{"compound": "amorphous SiO2 surface bearing 1.4 free OH groups per square nanometer", "system": "etch step (*O)2SiF2 + HF(g) → (*O)SiF3 + *OH (HF breaking the Si-O back bond, with a neighbouring group of the surface as the proton's relay; once the site has reacted with 1 HF), attack on the 1.60 Å bond of the Si with pre-reaction bonds to F (1.58, 1.58 Å) and O (1.59, 1.60 Å), in a cell of 1.45 nm²", "method": "HSE06-D3(BJ)//r2SCAN+rVV10 with a CCSD(T) cluster correction", "remark": "not checked against measurements; one patch of a glass that a learned potential made; one site of one small amorphous model; the surface is metastable, as it has a lower form", "adsorption energy ΔE_ads of the unreacted species (more negative = more strongly bound) [eV]": -0.42}